An O atom (neighbours Zn at 2.01 Å (which has 5 O), Zn at 2.05 Å (4 O), In at 2.16 Å (5 O), In at 2.16 Å (4 O); 3.52 Å from the defect) at an O vacancy (charge +1; the missing O was bonded to 3 In and 1 Zn; nearest metals In at 1.9 Å, Zn at 2.2 Å, In at 2.5 Å, In at 2.8 Å and In at 2.9 Å) in low-density a-InGaZnO4 (ρ = 5.53 g/cm³) was studied in LAK on r2SCAN geometries (remark: not checked against measurements; a learned potential made the glass; this form is never the stable one in HSE06), where its isotropic ¹⁷O hyperfine coupling equals -85.0 MHz, its principal ¹⁷O hyperfine value (smallest in size) equals -73.0 MHz, its principal ¹⁷O hyperfine value (middle in size) equals -73.0 MHz and its principal ¹⁷O hyperfine value (largest in size) equals -109 MHz.
The reaction NH2* + H* → NH3(g) (recombinative desorption) at two neighbouring top atoms (Al-NH2 and Al-H) on otherwise H-covered AlN(0001) (H on three top atoms in four, 1.00 nm² cell) was studied in HSE06-D3(BJ)//r2SCAN+rVV10 (remark: not checked against measurements; the path was followed in a higher electronic state; the surface rearranged as it relaxed), where its reaction energy (to the adsorbed products, before desorption) equals 1.87 eV and its desorption energy of the gaseous product equals 2.40 eV.
Within HISS, an Au interstitial defect (Au_i) in monoclinic hafnium(IV) oxide [#14] (net magnetization 1 μB (q = 0), 0 μB (q = -1)) (remark: one charge is never the lowest (negative U); such values missed their lab check) is found to have a vertical emission energy if radiative (electron capture at charge 0) of 1.03 eV and a vertical photoionization energy (electron release from charge -1) of 4.05 eV.
gaseous HfCl4 (10 Pa in N2 diluent (100 Pa)) was studied in unimolecular rate theory on ωB97M-V//PBE0-D3(BJ) (remark: this method missed its lab check on main-group rates), where its log10 of an upper bound on the total one-step unimolecular decomposition rate in s⁻¹ (100 °C) equals -53.1, its log10 of an upper bound on the total one-step unimolecular decomposition rate in s⁻¹ (200 °C) equals -38.3, its log10 of an upper bound on the total one-step unimolecular decomposition rate in s⁻¹ (300 °C) equals -28.7 and its log10 of an upper bound on the total one-step unimolecular decomposition rate in s⁻¹ (400 °C) equals -22.1.
A substitutional Zn impurity at the Si site (ZnSi) in β-trisilicon tetranitride [#176] (charge -2, atom: N with 2 Si at 1.65 Å and 1 Zn at 1.93 Å, 1.9 Å from the defect) was studied in r2SCAN ΔSCF (remark: such values missed their lab check), where its core-level N 1s binding-energy shift (relative to the same site in the perfect crystal) equals -2.48 eV, its core-level N 1s binding-energy shift (relative to the mean over N's sites in the perfect crystal) equals -2.38 eV, its initial-state part of the N 1s shift (relative to the same site in the perfect crystal) equals -2.37 eV and its final-state (screening) part of the N 1s shift (relative to the same site in the perfect crystal) equals -0.11 eV.
Within r2SCAN+rVV10, wurtzite GaN with Sc on 41.7% of the cation sites (stress-free, one quasi-random Ga28Sc20N48 cell) is found to have a volume per cation site of 24.93 Å³, a c/a ratio of 1.555 and a mean internal parameter u of 0.3897.
Within one-shot HSE06 on r2SCAN+rVV10 orbitals and geometries, a slab model of the orthorhombic Pca21 Hf0.5Zr0.5O2 (110) surface (free-standing, 16 cation layers) (polarization along the c axis, alternating Hf/Zr layers, bare surfaces) (remark: this method missed its lab check; the k-mesh can miss a band edge) is found to have an ionisation energy (from the bulk band edge, mean of both faces) of 6.91 eV.
F interstitial in amorphous In-Ga-Zn-O (In:Ga:Zn = 2:1:3) (fluoride site in the -1 state, F bound to 3 Zn (1.97, 2.05, 2.45 Å), E_F at the CB edge, vs. ½F2) was studied in HSE06 (relaxed in HSE06) (remark: a learned potential made the glass; not checked against measurements; one site in one model), where its formation energy (charge -1) equals -2.97 eV.
Within rev-vdW-DF2, the reaction CH2NH* → CH2N* + H* on Al-terminated Al3Ti(110) (remark: not checked against measurements) is found to have a reaction energy (each species adsorbed separately) of -0.43 eV.
Within r2SCAN ΔSCF, a hydroxyl's O at interstitial H (charge +1) in amorphous In-Ga oxide (In:Ga = 1:5) (remark: a learned potential made the glass; some sites include a lasting rearrangement of the glass) is found to have a scatter (1σ) of the core-level O 1s binding-energy shift (over 8 sites) of 0.23 eV.
Within RPBE, gold (Au) [#225] (under [111] uniaxial tensile stress) is found to have a true tensile stress (at 1% tensile strain) of 0.58 GPa, a true tensile stress (at 2.5% tensile strain) of 1.50 GPa and a true tensile stress (at 5% tensile strain) of 2.91 GPa.
the (113) twin boundary in MnP-type NiSi was studied in DFT-r2SCAN, where its shortest Ni-Ni distance equals 2.47 Å, its shortest Ni-Si distance equals 2.24 Å and its shortest Si-Si distance equals 2.52 Å.
A Ga atom (bonded to 6 O; 3.67 Å from the defect) at an O vacancy holding one H (charge +1; as H on metal; the missing O was bonded to 4 In; nearest metals In at 2.0 Å, In at 2.3 Å, In at 2.6 Å, In at 2.7 Å and Ga at 3.4 Å) in amorphous In-Ga-Zn oxide (In:Ga:Zn = 10:1:1) was studied in DFT-r2SCAN (remark: not checked against measurements; a learned potential made the glass; without the cell's charged background, about 0.2 eV higher per unit of positive charge; with the core hole its sign may differ), where its initial-state Ga 1s binding-energy shift (relative to its element's mean in the defect-free film) equals 0.07 eV and its initial-state Ga 1s binding-energy shift (relative to the same atom without the defect) equals 0.17 eV.
Within ωB97M(2)//PBE0-D3(BJ), the gas-phase reaction AlCl2(O2CH) → AlHCl2 + CO2 (remark: not checked against measurements) is found to have a reaction enthalpy at 298 K of 169.3 kJ/mol.
Within optB88-vdW//rev-vdW-DF2, RuCp adsorbed on Ru(0001) precovered with 3.9 N per nm² (lateral cell area: 1.02 nm²) (remark: the same calculation in rev-vdW-DF2 missed its lab check on clean surfaces; the search may have missed a lower arrangement of the layer) is found to have a formation energy (against Ru(s), CH4(g) and H2(g)) of 4.87 eV and a change in adsorption energy from the clean surface (positive if weaker) of -0.02 eV.
A substrate-free layer, 0.47 nm thick, parallel to the (111) plane of metallic silver (Ag) [#225] (at 300 K, for charge transport in the [10-1] direction in a slab of 2 atomic planes) was studied in DFT-r2SCAN (remark: not checked against measurements), where its ballistic conductance per width (Fermi level shifted by -0.2 eV) equals 5.60 G₀/nm, its ballistic conductance per width (Fermi level shifted by -0.1 eV) equals 5.84 G₀/nm, its ballistic conductance per width (Fermi level shifted by +0.1 eV) equals 6.03 G₀/nm and its ballistic conductance per width (Fermi level shifted by +0.2 eV) equals 5.95 G₀/nm.
D022 Pd3Ta [#139] was studied in PBEsol + Boltzmann transport (remark: the same calculation in r2SCAN missed its lab check), where its electron mean free path at 295 K, as ρλ over the phonon-limited resistivity (along a) equals 16.0 nm, its electron mean free path at 295 K, as ρλ over the phonon-limited resistivity (along c) equals 14.8 nm, its current-weighted electron mean free path at 295 K (along a) equals 16.7 nm and its current-weighted electron mean free path at 295 K (along c) equals 16.4 nm.
the gas-phase reaction ReO3(OH) → ReO3 + OH was studied in a collision-limit estimate on r2SCAN-D4//PBE0-D3(BJ) (remark: not checked against measurements), where its log10 of an upper bound on the high-pressure rate constant in s⁻¹ (200 °C) equals -31.9, its log10 of an upper bound on the high-pressure rate constant in s⁻¹ (300 °C) equals -23.2 and its log10 of an upper bound on the high-pressure rate constant in s⁻¹ (400 °C) equals -17.2.
Within r2SCAN+rVV10, single K atom on suspended single-layer 1H-MoSe2 with one V_Se in the top face (at the saddle point for penetration through the sheet) is found to have a height above the sheet's mid-plane of -1.19 Å, a Bader charge of K of 0.65 e, a Hirshfeld moment of K of 0.03 μB, a net spin moment of 1 μB, a shortest K-Se distance of 2.63 Å and a shortest K-Mo distance of 2.70 Å.
Ge_2O≡Ge dangling bond near the Ge(001)/Al2O3 interface (0.3 Å into the Ge from interface 2, the lower (001) face of Ge against Al2O3, total charge +1, reaction: Ge-H + H on an anion → bare Ge + H2) was studied in DFT-r2SCAN (remark: one path at one site in one model; only H's modes are counted; not checked against measurements), where its zero-point correction to the forward barrier (with hydrogen) equals -0.132 eV, its zero-point correction to the forward barrier (with deuterium) equals -0.093 eV, its zero-point correction to the reverse barrier (with hydrogen) equals -0.021 eV, its zero-point correction to the reverse barrier (with deuterium) equals -0.015 eV, its zero-point correction to the reaction energy (with hydrogen) equals -0.110 eV and its zero-point correction to the reaction energy (with deuterium) equals -0.078 eV.
gaseous SeBr3⁻ (singlet, anion of: selenium tribromide) was studied in ωB97X-D3(BJ), where its shortest Se-Br distance (center to ligand) equals 2.314 Å, its longest Se-Br distance (center to ligand) equals 2.575 Å, its smallest Br-Se-Br angle equals 93 degrees and its largest Br-Se-Br angle equals 174 degrees.
antipolar orthorhombic (Pbca) HfO2 with Y on 3.12% of the cation sites and F on 1.56% of the anion sites (stress-free, one quasi-random Hf31YO63F cell) was studied in DFT (LDA) (remark: not checked against measurements), where its shortest edge of the pseudocubic cell equals 4.959 Å, its middle edge of the pseudocubic cell equals 5.014 Å and its longest edge of the pseudocubic cell equals 5.184 Å.
Within r2SCAN+rVV10//rev-vdW-DF2, TiBr on Al-terminated γ-TiAl(110) (remark: the same calculation in rev-vdW-DF2 missed its lab check; the energy of spin polarization is rev-vdW-DF2's; the slab's lower magnetic state isn't used) is found to have a formation energy (against Ti(s), HBr(g) and H2(g)) of -1.83 eV.
Mo(PhEt) adsorbed on Mo(110) precovered with 8.0 O per nm² (1.12 nm² cell, PhEt: ethylbenzene) was studied in optB88-vdW//rev-vdW-DF2 (remark: the same calculation in rev-vdW-DF2 missed its lab check on clean surfaces), where its formation energy (against Mo(s), CH4(g) and H2(g)) equals 6.78 eV.